DFT results

Compound; Case; Method; Remark; TS imaginary frequency (lower bound) [cm^-1]
(2×1)-reconstructed Si(100) surface with each dimer atom capped by a single H; etch step (*Si)2(*SiH)Si• + CF3I(g) → (*Si)2(*SiH)SiI + CF3(g) (the dangling bond taking I from CF3I), computational cell spanning 1.18 nm² in the surface plane; r²SCAN+rVV10; "for a side route, as the step probably has no barrier; so low a frequency is only rough"; 118
α-cristobalite SiO2(101) surface with 4.9 single silanols/nm²; etch step (*O)SiF2(CH3) + HF(g) + H2O(g) → *OH + H2O(g) + SiF3(CH3)(g) (HF breaking the last Si-O back bond, with H2O as the proton's relay), computational cell spanning 1.63 nm² in the surface plane; r²SCAN+rVV10; so low a frequency is only rough; 76
amorphous Si3N4 slab bearing 4.3 NH2 and 4.3 NH per square nanometer of surface; etch step (*N)3Si(OH) + H2O(g) + H2O(g) → (*N)2Si(OH)2 + *NH + H2O(g) (H2O breaking the Si-N back bond, with a second H2O as the proton's relay), central Si with r(Si–O) = 1.65 Å and r(Si–N) = 1.73, 1.78, 1.79 Å before reaction, scissile bond 1.78 Å, A_cell = 1.16 nm²; r²SCAN+rVV10; "one patch of a glass that a learned potential made; one site of one small amorphous model; the surface is metastable, as it has a lower form"; 921